First-principles data

cesium mercury aluminum fluoride CsHgAlF6 [No. 149], point defect V_F[0], 27-atom cell, from the pure elements | DFT-LDA (remark: doubtful: it includes the strain energy of another functional's geometry) | formation energy 4.07 eV
CsCu4Se3 [P4/mmm], neutral Cu vacancy, 32-atom cell, from the pure elements | r2SCAN meta-GGA | formation energy 0.20 eV
CsIn3 intermetallic [No. 22], point defect V_In[0] (6-fold site), 24-atom cell, In-rich | HSE06 hybrid DFT (remark: doubtful: it includes the strain energy of another functional's geometry) | formation energy 1.16 eV
Ba4Ag3Ga [Pmm2], neutral Ba vacancy (next to 6 Ag and 1 Ga), 32-atom cell, from the pure elements | PET-OMat-S (machine-learned potential) | formation energy 1.36 eV
Co3Ni4Al7 [Pm], neutral C interstitial, 28-atom cell, from the pure elements | r²SCAN+rVV10 | formation energy 3.01 eV
ordered In0.5Ga0.5N [No. 38], point defect V_Ga[0] (site 2 of 2), 32-atom cell, from the pure elements | DFT-LDA (remark: doubtful: it includes the strain energy of another functional's geometry) | formation energy 7.69 eV
LaAl2C2 [P-3m1], neutral C interstitial, 30-atom cell, from the pure elements | MS-PBEl (remark: doubtful: it includes the strain energy of another functional's geometry) | formation energy 2.39 eV
Y3NiGa3Sn2 [P31m], neutral Ga-on-Sn antisite, 27-atom cell, from the pure elements | r2SCAN meta-GGA | formation energy -0.12 eV
NbAuAl intermetallic [No. 107], point defect V_Au[0], 27-atom cell, from the pure elements | TM (remark: doubtful: it includes the strain energy of another functional's geometry) | formation energy 1.55 eV
strontium iron aluminum oxide Sr2FeAlO6 [No. 123], point defect V_Sr[0], 40-atom cell, from the pure elements | r2SCAN meta-GGA (remark: doubtful: it includes the strain energy of another functional's geometry) | formation energy 9.68 eV
SrPdRhGe2 [I-4m2], neutral Ge-on-Pd antisite, 25-atom cell, from the pure elements | PET-MAD-S 1.6 (machine-learned potential) | formation energy 1.53 eV
titanium platinum oxide Ti3PtO [No. 140], point defect V_Ti[0] (14-fold site), 40-atom cell, from the pure elements | optB88-vdW (remark: doubtful: it includes the strain energy of another functional's geometry) | formation energy 1.04 eV
ordered Sr0.8Ca0.2Te [No. 139], point defect V_Te[0] (next to 6 Sr), 30-atom cell, from the pure elements | MACE-MPA-0+D3(BJ) (machine-learned potential) | formation energy 4.17 eV
Ca3Ag3As2Sb [No. 157], point defect Ag_Ca[0], 27-atom cell, from the pure elements | DFT (PBEsol) | formation energy 2.95 eV
Ca4Ag3Ge [R-3m], neutral Ag-on-Ge antisite, 32-atom cell, from the pure elements | DFT (PBEsol) | formation energy 0.97 eV
copper indium manganese selenide CuIn4MnSe8 [No. 160], point defect In_i[0], 28-atom cell, from the pure elements | DFT (PBEsol) | formation energy -0.01 eV
gallium aluminum antimonide Ga5Al2Sb7 [No. 1], point defect V_Sb[0] (site 1 of 4), 28-atom cell, from the pure elements | DFT-LDA (remark: doubtful: it includes the strain energy of another functional's geometry) | formation energy 3.57 eV
ordered Ga0.5Al0.5Sb [No. 21], point defect V_Sb[0] (site 1 of 2), 24-atom cell, from the pure elements | r2SCAN meta-GGA | formation energy 3.52 eV
NbPd9Ag2 intermetallic [No. 123], point defect Ag_Pd[0] (site 2 of 4), 24-atom cell, from the pure elements | r2SCAN meta-GGA | formation energy -0.13 eV
Sr3Ga3Ge2TaO14 [No. 150], point defect V_Sr[0], 46-atom cell, from the pure elements | WC (remark: doubtful: it includes the strain energy of another functional's geometry) | formation energy 11.03 eV
lanthanum silver zinc germanide La2AgZn4Ge3 [No. 115], point defect V_Zn[0] (site 3 of 3), 30-atom cell, from the pure elements | r²SCAN+SOC (remark: doubtful: it includes the strain energy of another functional's geometry) | formation energy 0.65 eV
MgRuNiAl [F-43m], neutral Mg-on-Ni antisite, 32-atom cell, from the pure elements | HSE06 hybrid DFT (remark: doubtful: it includes the strain energy of another functional's geometry) | formation energy 1.07 eV
Ru5Pt7 intermetallic [No. 8], point defect C_i[0], 36-atom cell, Pt-rich | DFT (PBEsol) | formation energy 1.63 eV
silver platinum fluoride Ag3PtF7 [No. 8], point defect V_F[0] (site 2 of 5), 33-atom cell, from the pure elements | HSE06 hybrid DFT (remark: doubtful: it includes the strain energy of another functional's geometry) | formation energy 3.25 eV